Calculated properties

We ran r2SCAN on Hf₃CeO₈ (P1, triclinic) (remark: signs depend on the cell's orientation) and found that its piezoelectric strain constant d21 is -2.5 pC/N, its piezoelectric strain constant d22 is -3.0 pC/N, its piezoelectric strain constant d23 is -1.7 pC/N, its piezoelectric strain constant d24 is 10.2 pC/N, its piezoelectric strain constant d25 is 7.1 pC/N and its piezoelectric strain constant d26 is 8.5 pC/N.
We ran r2SCAN and HSE06 on InNiLa₃S₇ (P6₃, hexagonal) (remark: signs depend on the cell's orientation) and found that its piezoelectric strain constant d14 is -1.5 pC/N, its piezoelectric strain constant d15 is 1.7 pC/N, its piezoelectric strain constant d31 is 7.3 pC/N and its piezoelectric strain constant d33 is -20.5 pC/N.
We ran r2SCAN+rVV10 and r2SCAN on wurtzite CdS (P63mc) (remark: signs depend on the cell's orientation) and found that its piezoelectric strain constant d15 is -15.8 pC/N, its piezoelectric strain constant d31 is -5.8 pC/N and its piezoelectric strain constant d33 is 11.3 pC/N. Experimentally, CdS (P63mc) has a piezoelectric coefficient d15 of -13.98 pC/N (hexagonal 6mm, single crystal, 298 K), a piezoelectric coefficient d31 of -5.2 pC/N (hexagonal, single crystal) and a piezoelectric coefficient d33 of 10.32 pC/N (hexagonal 6mm, single crystal, 298 K).
When sulvanite Cu3NbSe4 (P-43m) is calculated with r2SCAN (remark: signs depend on the cell's orientation), the piezoelectric strain constant d14 is -5.6 pC/N.
We ran r2SCAN on Al₂CuAgSe₄ (I4̄2m, tetragonal) (remark: signs depend on the cell's orientation) and found that its piezoelectric strain constant d14 is -1.2 pC/N and its piezoelectric strain constant d36 is -2.4 pC/N.
When InMg₂AgS₄ (I4̄2m, tetragonal) is calculated with r2SCAN (remark: signs depend on the cell's orientation), the piezoelectric strain constant d14 is -10.3 pC/N and the piezoelectric strain constant d36 is -11.1 pC/N.
We ran r2SCAN+rVV10 and r2SCAN on Cd2Zn2TeSe3 (C2) (remark: signs depend on the cell's orientation) and found that its piezoelectric strain constant d14 is -2.2 pC/N, its piezoelectric strain constant d16 is 3.7 pC/N, its piezoelectric strain constant d21 is 1.9 pC/N, its piezoelectric strain constant d22 is 0.3 pC/N, its piezoelectric strain constant d23 is -1.9 pC/N and its piezoelectric strain constant d25 is -2.4 pC/N.
We ran PBEsol on YLa₂B₁₀O₁₉ (C2, monoclinic) (remark: signs depend on the cell's orientation) and found that its piezoelectric strain constant d34 is 4.2 pC/N and its piezoelectric strain constant d36 is -0.2 pC/N.
When ordered Ga₀.₇₅Al₀.₂₅N (Pm, monoclinic) is calculated with r2SCAN (remark: signs depend on the cell's orientation), the piezoelectric strain constant d31 is 0.0 pC/N, the piezoelectric strain constant d32 is 0.1 pC/N, the piezoelectric strain constant d33 is -0.1 pC/N and the piezoelectric strain constant d35 is -3.0 pC/N.
We ran r2SCAN on Zr2ON2 (P1) (remark: signs depend on the cell's orientation) and found that its piezoelectric strain constant d11 is -0.4 pC/N, its piezoelectric strain constant d12 is 0.2 pC/N, its piezoelectric strain constant d13 is 0.1 pC/N, its piezoelectric strain constant d14 is -0.2 pC/N, its piezoelectric strain constant d15 is -0.3 pC/N and its piezoelectric strain constant d16 is 0.7 pC/N.
When CoCuTeO₆ (Pc, monoclinic) is calculated with r2SCAN+U and HSE06 (remark: signs depend on the cell's orientation), the piezoelectric strain constant d31 is 0.3 pC/N, the piezoelectric strain constant d32 is 0.7 pC/N, the piezoelectric strain constant d33 is -0.6 pC/N and the piezoelectric strain constant d35 is -0.4 pC/N.
We ran r2SCAN on AgGaS2 (Pna21) (remark: signs depend on the cell's orientation) and found that its piezoelectric strain constant d15 is 8.8 pC/N, its piezoelectric strain constant d24 is 7.4 pC/N, its piezoelectric strain constant d31 is 3.3 pC/N, its piezoelectric strain constant d32 is 2.5 pC/N and its piezoelectric strain constant d33 is -5.0 pC/N.
We ran r2SCAN+U and HSE06 on V₂AlScO₆ (P1, triclinic) (remark: signs depend on the cell's orientation) and found that its piezoelectric strain constant d31 is 1.1 pC/N, its piezoelectric strain constant d32 is 0.0 pC/N, its piezoelectric strain constant d33 is -0.6 pC/N, its piezoelectric strain constant d34 is -3.1 pC/N, its piezoelectric strain constant d35 is -0.8 pC/N and its piezoelectric strain constant d36 is -1.1 pC/N.
We ran r2SCAN+U and HSE06 on VTiO₄ (Cm, monoclinic) (remark: signs depend on the cell's orientation) and found that its piezoelectric strain constant d11 is 2.4 pC/N, its piezoelectric strain constant d12 is -1.7 pC/N, its piezoelectric strain constant d13 is -0.8 pC/N, its piezoelectric strain constant d15 is -0.9 pC/N, its piezoelectric strain constant d24 is -5.7 pC/N and its piezoelectric strain constant d26 is -17.9 pC/N.
When Al₁₄Mg₃O₂₄ (Cm, monoclinic) is calculated with r2SCAN (remark: signs depend on the cell's orientation), the piezoelectric strain constant d31 is 0.2 pC/N, the piezoelectric strain constant d32 is -0.6 pC/N, the piezoelectric strain constant d33 is 0.7 pC/N and the piezoelectric strain constant d35 is 0.0 pC/N.
We ran r2SCAN+U and HSE06 on Ni₂ZnAsO₆ (P1, triclinic) (remark: signs depend on the cell's orientation) and found that its piezoelectric strain constant d21 is 4.7 pC/N, its piezoelectric strain constant d22 is -5.7 pC/N, its piezoelectric strain constant d23 is -0.1 pC/N, its piezoelectric strain constant d24 is -6.2 pC/N, its piezoelectric strain constant d25 is -11.6 pC/N and its piezoelectric strain constant d26 is 9.0 pC/N.
When cubic CsClO₄ is calculated with r2SCAN (remark: signs depend on the cell's orientation), the piezoelectric strain constant d14 is 6.9 pC/N.
We ran PBEsol+U on RhNiTeO₆ (P4₂nm, tetragonal) (remark: signs depend on the cell's orientation) and found that its piezoelectric strain constant d15 is 5.3 pC/N, its piezoelectric strain constant d31 is 0.4 pC/N and its piezoelectric strain constant d33 is -0.9 pC/N.
We ran r2SCAN on La₃Ge₆N₁₁ (P4bm, tetragonal) (remark: signs depend on the cell's orientation) and found that its piezoelectric strain constant d15 is -9.7 pC/N, its piezoelectric strain constant d31 is -0.6 pC/N and its piezoelectric strain constant d33 is -5.6 pC/N.
We ran r2SCAN on AlIn₃Cu₄Se₈ (P1, triclinic) (remark: signs depend on the cell's orientation) and found that its piezoelectric strain constant d31 is 0.0 pC/N, its piezoelectric strain constant d32 is 0.1 pC/N, its piezoelectric strain constant d33 is 0.0 pC/N, its piezoelectric strain constant d34 is 0.1 pC/N, its piezoelectric strain constant d35 is 2.6 pC/N and its piezoelectric strain constant d36 is -1.3 pC/N.
We ran r2SCAN+rVV10 and r2SCAN on HgRb₆S₄ (P6₃mc, hexagonal) (remark: signs depend on the cell's orientation) and found that its piezoelectric strain constant d15 is 4.0 pC/N, its piezoelectric strain constant d31 is 10.9 pC/N and its piezoelectric strain constant d33 is -29.3 pC/N.
We ran r2SCAN on Zn₂MoO₇Te (P2₁, monoclinic) (remark: signs depend on the cell's orientation) and found that its piezoelectric strain constant d14 is 11.6 pC/N, its piezoelectric strain constant d16 is -3.7 pC/N, its piezoelectric strain constant d21 is 1.1 pC/N, its piezoelectric strain constant d22 is -6.8 pC/N, its piezoelectric strain constant d23 is 3.3 pC/N and its piezoelectric strain constant d25 is 9.7 pC/N.
When ZnInGaSe4 (I-4) is calculated with r2SCAN+rVV10 and r2SCAN (remark: signs depend on the cell's orientation), the piezoelectric strain constant d14 is 5.1 pC/N, the piezoelectric strain constant d15 is 0.8 pC/N, the piezoelectric strain constant d31 is -0.3 pC/N and the piezoelectric strain constant d36 is 4.3 pC/N.
When MgBaO₂ (P3₁21, trigonal) is calculated with r2SCAN (remark: signs depend on the cell's orientation), the piezoelectric strain constant d11 is 8.0 pC/N and the piezoelectric strain constant d14 is 5.6 pC/N.
We ran r2SCAN on CuYSe₂ (P3m1, trigonal) (remark: signs depend on the cell's orientation) and found that its piezoelectric strain constant d15 is -7.5 pC/N, its piezoelectric strain constant d22 is 1.7 pC/N, its piezoelectric strain constant d31 is -0.2 pC/N and its piezoelectric strain constant d33 is -1.4 pC/N.
When CuMnInTe3 (Cm) is calculated with r2SCAN+rVV10 and PBEsol+U (remark: signs depend on the cell's orientation), the piezoelectric strain constant d31 is 1.5 pC/N, the piezoelectric strain constant d32 is -0.1 pC/N, the piezoelectric strain constant d33 is -1.7 pC/N and the piezoelectric strain constant d35 is -0.8 pC/N.
We ran r2SCAN on InCo₂Nb₂Sb (I4̄2d, tetragonal) (remark: signs depend on the cell's orientation) and found that its piezoelectric strain constant d14 is 22.3 pC/N and its piezoelectric strain constant d36 is 22.0 pC/N.
We ran r2SCAN on half-Heusler NiYSb (remark: signs depend on the cell's orientation) and found that its piezoelectric strain constant d14 is 7.5 pC/N.
When BeHgS₂ (Cm, monoclinic) is calculated with r2SCAN (remark: signs depend on the cell's orientation), the piezoelectric strain constant d11 is 4.3 pC/N, the piezoelectric strain constant d12 is -0.9 pC/N, the piezoelectric strain constant d13 is -2.1 pC/N, the piezoelectric strain constant d15 is 5.8 pC/N, the piezoelectric strain constant d24 is -3.2 pC/N and the piezoelectric strain constant d26 is -6.9 pC/N.
We ran r2SCAN and HSE06 on Nb₄Li₃O₁₂ (P1, triclinic) (remark: signs depend on the cell's orientation) and found that its piezoelectric strain constant d21 is -24.8 pC/N, its piezoelectric strain constant d22 is 31.9 pC/N, its piezoelectric strain constant d23 is 1.2 pC/N, its piezoelectric strain constant d24 is -75.8 pC/N, its piezoelectric strain constant d25 is -6.1 pC/N and its piezoelectric strain constant d26 is -25.9 pC/N.
When Mn₂MgSi₄O₁₂ (C2, monoclinic) is calculated with r2SCAN+U and HSE06 (remark: signs depend on the cell's orientation), the piezoelectric strain constant d14 is -0.4 pC/N, the piezoelectric strain constant d16 is 2.2 pC/N, the piezoelectric strain constant d21 is 1.0 pC/N, the piezoelectric strain constant d22 is 1.7 pC/N, the piezoelectric strain constant d23 is -0.7 pC/N and the piezoelectric strain constant d25 is -2.1 pC/N.
When BiAlPd₂Zr₂ (I4̄2d, tetragonal) is calculated with r2SCAN (remark: signs depend on the cell's orientation), the piezoelectric strain constant d14 is -2.7 pC/N and the piezoelectric strain constant d36 is -1.5 pC/N.